* AgLaSi in I4₁md: MACE-MPA-0 (machine-learned potential) modulus of rigidity (Hill average) 30.49 GPa, VRH Young's modulus 78.56 GPa, elastic stiffness constant C11 99.83 GPa, elastic stiffness constant C12 39.22 GPa, elastic stiffness constant C13 40.54 GPa, elastic stiffness constant C33 117.6 GPa
* NiSiTa in F4̄3m, at p = 10 GPa: AM05 cell volume per atom 14.1 A^3/atom
* GeRh₄SiTi₂ in Cmmm: SevenNet-0 (machine-learned potential) (remark: doubtful: the cell and its end members may not have kept one structure) E_mix (ref. TiRh₂Si and TiRh₂Ge, both I4/mmm) 1.498 meV per atom
* CaMgS2O8 in P-3m1: r²SCAN cell volume per atom 12.3 A^3/atom